Relaxed structures from a DFT study of the reaction Co(CO)3(NO)* → Co(CO)2(NO)* + CO* on Al/Co-terminated CoAl(110) precovered with 3.3 C2H5 per nm²

They can include metastable forms and reference structures, such as a clean host or a free molecule. Learned potentials proposed many of the starting structures, and made any amorphous part.

A slab (Al32C6Co32H15), relaxed in rev-vdW-DF2 with the first 32 atoms held:
85
Lattice="9.8332 0 0 -3.2777 9.2708 0 0 0 25" pbc="T T F"
Al 0 0 6
Co 2.458 0 6
Al 4.917 0 6
Co 7.375 0 6
Co -0.819 2.318 6
Al 1.639 2.318 6
Co 4.097 2.318 6
Al 6.555 2.318 6
Al -1.639 4.635 6
Co 0.819 4.635 6
Al 3.278 4.635 6
Co 5.736 4.635 6
Co -2.458 6.953 6
Al 0 6.953 6
Co 2.458 6.953 6
Al 4.917 6.953 6
Co 0.819 1.159 8.007
Al 3.278 1.159 8.007
Co 5.736 1.159 8.007
Al 8.194 1.159 8.007
Al 0 3.477 8.007
Co 2.458 3.477 8.007
Al 4.917 3.477 8.007
Co 7.375 3.477 8.007
Co -0.819 5.794 8.007
Al 1.639 5.794 8.007
Co 4.097 5.794 8.007
Al 6.555 5.794 8.007
Al -1.639 8.112 8.007
Co 0.819 8.112 8.007
Al 3.278 8.112 8.007
Co 5.736 8.112 8.007
Co -0.823 2.33 9.999
Al 1.644 2.317 9.988
Co 4.111 2.315 10.005
Al 6.558 2.317 10.012
Co 0.818 4.633 9.981
Al 3.287 4.633 10.028
Co 5.732 4.631 10.01
Co -2.453 6.947 9.994
Al 4.915 6.949 10.006
Al 0.005 6.952 10.006
Co 2.455 6.96 10.012
Co -0.804 9.264 10
Co 4.082 9.265 10.008
Al 6.555 9.265 10.027
Al 4.912 0.006 10.065
Al -1.623 4.626 10.064
Co 0.869 1.221 11.935
Co 2.434 3.406 11.925
Al 8.301 1.087 12.021
Co 5.829 1.208 12.025
Co 7.354 3.358 12.037
Al 1.71 5.699 12.022
Al 6.675 5.721 12.018
Co 4.174 5.844 12.014
Co -0.713 5.942 12.041
Co 0.752 8.038 12.037
Co 5.713 8 12.011
Al -1.717 8.18 12.046
Al 3.311 1.132 12.114
Al -0.017 3.515 12.131
Al 4.872 3.509 12.098
Al 3.235 8.14 12.081
C 6.105 2.624 13.695
C 0.247 6.668 13.726
C 4.479 7.275 13.668
H 0.733 7.746 13.732
H 6.077 1.483 13.822
H 4.508 6.147 13.834
H 5.57 7.567 13.826
H 7.176 2.865 13.944
H 1.097 6.064 14.129
H 4.166 3.065 14.692
H -1.558 7.469 14.707
C 5.249 3.207 14.846
C -0.749 6.749 14.905
H 2.658 7.59 14.891
C 3.721 7.872 14.877
H 3.772 8.971 14.881
H 5.426 4.288 14.956
H -1.215 5.769 15.081
H 5.517 2.724 15.802
H -0.24 7.061 15.836
H 4.17 7.516 15.821
